r2SCAN gives Ti on Mg's site in MgZn3Se4 [P-43m] (an ordered alloy) (remark: the spin is unsure) an unpaired electron number in the q = +2 state of 0.0, an unpaired electron number in the q = +1 state of 1, an unpaired electron number in the q = 0 state of 2, a local magnetic moment on the Ti atom in charge state +1, within its PAW sphere of 0.93 Bohr magnetons and a local magnetic moment on the Ti atom in charge state 0, within its PAW sphere of 1.62 Bohr magnetons. r2SCAN predicts that Sc on the B site (ScB) in zinc-blende BP [F-43m, #216] has an unpaired electron number in the q = +2 state of 0.0, an unpaired electron number in the q = +1 state of 1, an unpaired electron number in the q = 0 state of 0.0 and a local magnetic moment on the Sc atom in charge state +1, within its PAW sphere of 0.07 Bohr magnetons. r2SCAN gives Cd on the Al site (CdAl) in MgAl2O4 spinel [Fd-3m, #227] an unpaired electron number in the q = 0 state of 1 and an unpaired electron number in the q = -1 state of 0.0. r2SCAN+rVV10 gives Y on the Cd site (YCd) in cubic Mg3CdTe4 [P-43m, #215] (ordered alloy) an unpaired electron number in the q = +1 state of 0.0 and an unpaired electron number in the q = 0 state of 1. r2SCAN predicts that Fe on the Zn site (FeZn) in orthorhombic MgZnO2 [Pmc2_1, #26] (ordered alloy) has an unpaired electron number in the q = +1 state of 5, an unpaired electron number in the q = 0 state of 4, a local magnetic moment on the Fe atom in charge state +1, within its PAW sphere of 4.02 Bohr magnetons and a local magnetic moment on the Fe atom in charge state 0, within its PAW sphere of 3.56 Bohr magnetons. r2SCAN+rVV10 predicts that interstitial Pd (Pd_i) in hexagonal CdSe (remark: the spin is unsure; a lower state may be missing) has an unpaired electron number in the q = +2 state of 2, an unpaired electron number in the q = +1 state of 1, an unpaired electron number in the q = 0 state of 0.0, a local magnetic moment on the Pd atom in charge state +2, within its PAW sphere of 0.89 Bohr magnetons and a local magnetic moment on the Pd atom in charge state +1, within its PAW sphere of 0.41 Bohr magnetons. r2SCAN predicts that Cd on Be's site in wurtzite BeO [P63mc] has an unpaired electron number in the q = +1 state of 1, an unpaired electron number in the q = 0 state of 0.0, an unpaired electron number in the q = -1 state of 1, an unpaired electron number in the q = -2 state of 0.0 and a local magnetic moment on the Cd atom in charge state -1, within its PAW sphere of 0.25 Bohr magnetons. r2SCAN gives interstitial Pd (Pd_i) in ferroelectric LiNbO3 (remark: the spin is unsure; a lower state may be missing; the guest may have taken a host atom's site) an unpaired electron number in the q = +4 state of 0.0, an unpaired electron number in the q = +3 state of 1, an unpaired electron number in the q = +2 state of 2, an unpaired electron number in the q = 0 state of 0.0, a local magnetic moment on the Pd atom in charge state +3, within its PAW sphere of 0.60 Bohr magnetons and a local magnetic moment on the Pd atom in charge state +2, within its PAW sphere of 1.30 Bohr magnetons. r2SCAN+rVV10 gives interstitial Pd (Pd_i) in tetragonal Al2SbAs [P-4m2, #115] (ordered alloy) (remark: the spin is unsure; a lower state may be missing) an unpaired electron number in the q = +1 state of 1, an unpaired electron number in the q = 0 state of 0.0 and a local magnetic moment on the Pd atom in charge state +1, within its PAW sphere of 0.27 Bohr magnetons. r2SCAN predicts that B on the La site (BLa) in hexagonal La2O3 (remark: the spin is unsure) has an unpaired electron number in the q = +3 state of 1, an unpaired electron number in the q = +2 state of 0.0, an unpaired electron number in the q = 0 state of 0.0, an unpaired electron number in the q = -1 state of 1 and an unpaired electron number in the q = -2 state of 0.0. r2SCAN gives interstitial Fe in rhombohedral LaAlO3 [R-3c] (remark: a lower state may be missing) an unpaired electron number in the q = +3 state of 3, an unpaired electron number in the q = +2 state of 2, an unpaired electron number in the q = +1 state of 1, an unpaired electron number in the q = 0 state of 0.0, a local magnetic moment on the Fe atom in charge state +3, within its PAW sphere of 2.46 Bohr magnetons and a local magnetic moment on the Fe atom in charge state +2, within its PAW sphere of 1.82 Bohr magnetons. r2SCAN predicts that Re on the Zn site (ReZn) in cubic MgZn7Se8 [F-43m, #216] (atomically ordered alloy, substitution at the 4b Wyckoff site, 4 neighbouring Se atoms, average site–Se distance 2.47 Å) (remark: the spin is unsure) has an unpaired electron number in the q = +3 state of 2, an unpaired electron number in the q = +2 state of 1, an unpaired electron number in the q = +1 state of 0.0, an unpaired electron number in the q = 0 state of 5, a local magnetic moment on the Re atom in charge state +3, within its PAW sphere of 1.38 Bohr magnetons and a local magnetic moment on the Re atom in charge state +2, within its PAW sphere of 0.75 Bohr magnetons.